DFT results

GGA-PBEsol predicts that Pb2AlTaO6 (Fm-3m) has an elastic stiffness coefficient c$_{44}$ of 110.0 GPa, a Poisson's ratio (Voigt–Reuss–Hill average) of 0.279, an aggregate compressional wave velocity V$_{P}$ of 5.669 km/s, a polycrystalline transverse sound velocity of 3.140 km/s and a Debye temperature from elastic constants of 455.1 K.
PET-OMAD-S (machine-learned potential) gives CuCd$_{2}$AlS$_{4}$ (copper cadmium aluminum sulfide) (No. 82) an elastic stiffness coefficient c$_{44}$ of 34.29 GPa, a Poisson's ratio (Voigt–Reuss–Hill average) of 0.351, an aggregate compressional wave velocity V$_{P}$ of 4.877 km/s, a polycrystalline transverse sound velocity of 2.334 km/s and a Debye temperature from elastic constants of 282.9 K.